First-principles data

At the DFT-r2SCAN level, NbNi2Al8 [Immm] (+1.5% biaxial strain in the (100) plane) shows a lattice constant a of 3.800 Å, a lattice constant b of 7.278 Å, a lattice constant c of 11.95 Å, a density of 4.282 g/cm³, a mean distance to the nearest neighbour of 2.583 Å and a shortest distance from Ni to its first shell of neighbours of 2.524 Å.